With PBE0, we obtain for the hafnium-chlorine pair (Hf_Zr–Cl_O) in monoclinic zirconium oxide (remark: Cl_O–Hf_Zr(+3) has rearranged away from the named sites; the host may rearrange around Cl_O–Hf_Zr(+3); the host may rearrange around Cl_O(+3)) an E_bind (> 0 is attractive) for Cl_O••• + Hf_Zr× -> (Cl_O–Hf_Zr)••• of 0.00 eV.